trigonal VTaN<sub>2</sub> [P-3m1, #164] by PBEsol → V/N 10 A^3/atom
6H-silicon carbide, P63mc (form 2) before relaxation by r²SCANh → calculated direct band gap 4.182 eV [observed: SiC (3C, F-43m): smallest direct gap = 6.0 eV (298 K)]
monoclinic NbMoS<sub>4</sub> [P2/m, #10] by PBE+D3(BJ) → V/N 18 A^3/atom
ScCuMn2S4 [P4/mmm] by PBE → V/N 16 A^3/atom
L21 TiNi<sub>2</sub>In by optB86b-vdW → DOS within ~0.2 eV of E<sub>F</sub> 0.887 states/eV per atom, average v<sub>F</sub> 2.849 10⁵ m/s
rhombohedral Zr<sub>2</sub>Nb<sub>3</sub>C<sub>2</sub>N<sub>3</sub> [R3m, #160], under 12 GPa by r2SCAN → a 3.158 Å, lattice parameter c 38.51 Å, density ρ 7.898 g/cm^3, avg. NN distance r<sub>NN</sub> 2.209 Å, shortest N–X distance (X in the first shell) 2.218 Å, longest N bond length in the first coordination shell 2.286 Å
trigonal Ag<sub>3</sub>IBr<sub>2</sub> [P-3m1, #164] by PBE (remark: doubtful) → average ε<sub>∞</sub> 6.509
monoclinic ordered Sb<sub>2</sub>S<sub>1.5</sub>Se<sub>1.5</sub> [P2<sub>1</sub>/m, #11], -0.5% equibiaxial strain in (001) by PBE+D3(BJ) → average electron effective mass 0.38 m_0
tetragonal MoRuN [I-4m2, #119], under 4 GPa by r2SCAN → change in cell volume -1.443 %
monoclinic PtNi<sub>2</sub>PdGe<sub>2</sub>Si<sub>2</sub> [Pm, #6] by PBE → DOS within ~0.2 eV of E<sub>F</sub> 0.252 states/eV per atom
orthorhombic SnPbGe<sub>2</sub> [Pmn2<sub>1</sub>, #31], -2% equibiaxial strain in (001) by PBE → V/N 31 A^3/atom
trigonal La2BiAl3O9 [P-3m1, #164] by r2SCAN (remark: doubtful) → hole effective mass (harmonic mean over directions) 1.341 m_0
rhombohedral Al<sub>5</sub>BN<sub>6</sub> [R3, #146], -0.5% equibiaxial strain in (0001) by PBE0@PBE → calculated electronic band gap 6.5 eV
TaVS2Se2 [P3m1] by PBEsol → DOS within ~0.2 eV of E<sub>F</sub> 0.640 states/eV per atom, spin polarization around the Fermi energy -18.19 %, largest local spin magnetic moment μ<sub>spin</sub> 0.671 μB
tetragonal Tl<sub>2</sub>FBr [P4/mmm, #123] by LDA → K<sub>0</sub> 36 GPa
trigonal WHfSSe<sub>3</sub> [P3m1, #156] by r2SCAN (remark: doubtful: it includes the strain energy of another functional's geometry) → enthalpy of formation -0.9 eV atom⁻¹
cubic ErRePt<sub>4</sub> [F-43m, #216] by PBEsol → a 7.383 Å, density ρ 18.71 g/cm^3, avg. NN distance r<sub>NN</sub> 2.751 Å
monoclinic Mg<sub>2</sub>CdZnO<sub>4</sub> [C2/m, #12], +1% equibiaxial strain in (100) by PBEsol → a 10.64 Å, b lattice parameter 6.267 Å, lattice parameter c 7.650 Å, density ρ 5.672 g/cm^3, avg. NN distance r<sub>NN</sub> 2.153 Å, shortest Mg–X distance (X in the first shell) 2.174 Å
trigonal TaMo<sub>2</sub>N<sub>3</sub> [P-3m1, #164] by PBE+SOC → enthalpy of formation -0.6 eV atom⁻¹
tetragonal Na<sub>4</sub>Mn<sub>4</sub>PAs<sub>3</sub> [P4mm, #99] by PBEsol → largest local spin magnetic moment μ<sub>spin</sub> 3.285 μB
cubic ordered PbTe<sub>0.75</sub>Se<sub>0.25</sub> [P-43m, #215] by HSE06+D3(BJ) → calculated electronic band gap 0.7 eV
GeSb<sub>2</sub>S<sub>2</sub>Te<sub>2</sub>, two-dimensional crystal by HSE06@PBE (remark: doubtful) → ionization potential 6.6 eV
hexagonal Ga<sub>3</sub>NO<sub>3</sub> [P6<sub>3</sub>/m, #176], -1.2% equibiaxial strain in (10-10) by PBEsol → V/N 13 A^3/atom
Cd2SSe [P-4m2] by MS2 → calculated electronic band gap 1.1 eV